Cu2InBS4 (space group I-4, No. 82); PBEsol; volume per atom: 17 Å³/atom
MgZr3N (space group Pmmm); PBEsol; Debye temperature from elastic constants: 331.4 K